crystal & symmetry & system & functional & remark & result \\
\hline
In2B4As3Sb3 & P3m1 & - & DFT (PBEsol) & - & density of states within about 0.4 eV of the Fermi level 0.131 states/eV per atom \\
NiRuMoNb & P-1 & - & r2SCAN meta-GGA & - & density of states within about 0.4 eV of the Fermi level 0.758 states/eV per atom \\
Sn2PtPd5 & I4/mmm & - & DFT (PBEsol) & - & density of states within about 0.4 eV of the Fermi level 0.392 states/eV per atom; shear modulus (Hill average) 70.13 GPa; Young's modulus (Hill average) 187.1 GPa; highest zone-centre vibration of the computed cell 214.3 cm⁻¹; energy of mixing from Pt3Sn and Pd3Sn in the Pm-3m structure -9.929 meV/atom; Poisson's ratio (Hill average) 0.334 \\
Zn3Au2CuPd6 & Cmmm & at a pressure of 20 GPa & vdW-DF2 & - & density of states within about 0.4 eV of the Fermi level 0.264 states/eV per atom \\
Al4AsS3 & I4/mmm & - & DFT-LDA & - & density of states within about 0.4 eV of the Fermi level 0.306 states/eV per atom \\
Co4Lu2GdLaSi4 & Imm2 & - & DFT (PBEsol) & - & density of states within about 0.4 eV of the Fermi level 0.809 states/eV per atom; spin polarisation near the Fermi level 4.37 %; shear modulus (Hill average) 42.04 GPa; Young's modulus (Hill average) 108.0 GPa; highest zone-centre vibration of the computed cell 377.6 cm⁻¹; largest spin moment on one atom 7.026 μB \\
Ag10InSn & C2/m & -3% biaxial strain in the (001) plane & r2SCAN meta-GGA & doubtful & density of states within about 0.4 eV of the Fermi level 0.297 states/eV per atom; energy relative to the unstrained cell 6.000 meV/atom \\
Bi2YLu & C2/m & - & HSE06 hybrid DFT & - & density of states within about 0.4 eV of the Fermi level 0.105 states/eV per atom \\
Cr2MnMo3V6 & Cmmm & uniaxially strained by +1.2% along [010] & r2SCAN meta-GGA & - & density of states within about 0.4 eV of the Fermi level 0.761 states/eV per atom; energy relative to the unstrained cell 0.646 meV/atom; uniaxial stress, positive in tension 1.512 GPa \\
ordered Ta0.5Nb0.5Pd2 & C2/m & - & rVV10 & - & density of states within about 0.4 eV of the Fermi level 0.630 states/eV per atom \\
Co6TaHfSc4 & I4/mmm & - & DFT (PBEsol) & - & density of states within about 0.4 eV of the Fermi level 0.720 states/eV per atom; spin polarisation near the Fermi level 10.27 %; largest spin moment on one atom 0.592 μB \\
Pb5SnC2 & I-4 & - & r2SCAN+SOC & - & density of states within about 0.4 eV of the Fermi level 0.214 states/eV per atom \\